Simulation summary

When a neutral Ti-on-Ta antisite in TiTa2NbMo4 in R-3m (32-atom cell) is calculated with r2SCAN, the average outward movement of the atoms coordinating the defect site is 0.000 Å and the largest atomic shift in the host crystal is 0.015 Å.